* zircon gadolinium orthovanadate, europium at the gadolinium position (Eu_Gd), 1 out of 6: PBEsol a 7.195 Å, unit-cell edge length c 6.296 Å, mean distance between the dopant and its 8 nearest neighbours 2.398 Å, relative variation of the volume per atom 0.261 %